First-principles data

At the PW91 level, Lu4Pt2CoNiSb4 (R3m, #160) (remark: doubtful: it includes the strain energy of another functional's geometry) shows a ΔE_mix vs. R3m Lu2PtNiSb2 and R3m Lu2PtCoSb2 of -2.183 meV/atom.